Computed values

## HfSnO₄ (space group Cmmm, No. 65)
PBE results
remark: doubtful: it includes the strain energy of another functional's geometry
ΔEf: -2.58 eV/atom

## Sn₃SiS₈ (space group C2/m, No. 12)
rVV10 results
remark: doubtful: it includes the strain energy of another functional's geometry
ΔEf: -0.48 eV/atom

## CoNiB₂ (space group Amm2, No. 38)
LDA results
remark: doubtful: it includes the strain energy of another functional's geometry
ΔEf: -0.35 eV/atom

## HfTiSi₄ (space group F222, No. 22)
PET-OMat-S (machine-learned potential) results
ΔEf: -0.48 eV/atom

## YInTe2Cl2 (space group Pc), sheet, 1 layer
LDA results
remark: doubtful: it includes the strain energy of another functional's geometry
ΔEf: -1.29 eV/atom

## matlockite-type BaHCl
PBE+D3 results
remark: doubtful: it includes the strain energy of another functional's geometry
ΔEf: -1.79 eV/atom

## In₄PSb₃ (space group Amm2, No. 38)
MACE-MPA-0 (machine-learned potential) results
ΔEf: -0.12 eV/atom

## InGaSbBi (space group R3m)
PBEsol results
ΔEf: 0.01 eV/atom